DFT results

Compound  Space group  System  Method  Remark  Density of states within about 0.4 eV of the Fermi level [states/eV per atom]
Ca3Ag8Ga  Cm  neutral Ga-on-Ca antisite (next to 12 Ag and 4 Ca), 36-atom cell  HSE06  -  0.349
CoScBN  P4/nmm, tetragonal  neutral O in an interstitial position (O_i), 32 atoms/cell  r2SCAN  -  0.303
AuLaSi  Cmcm, orthorhombic  -  HISS  -  0.343
Ga4ZnLiCo6  I4/mmm, tetragonal  -  LDA  -  0.880
Pd6ZrSc  P4/mmm, tetragonal  Ti incorporated on the Zr sublattice (TiZr), 1-in-4 replacement  HSE06  doubtful  0.144
Zn3Hf3N  Fd-3m, cubic  La incorporated on the Hf sublattice (LaHf), 1-in-12 replacement  TM  -  0.582
EuGe2-type barium disilicide  -  Ca incorporated on the Ba sublattice (CaBa), with 16.7% calcium  LDA  -  0.319
CoRhTa4  P4/mcc, tetragonal  Fe incorporated on the Co sublattice (FeCo), 1-in-4 replacement  PBEsol  -  0.876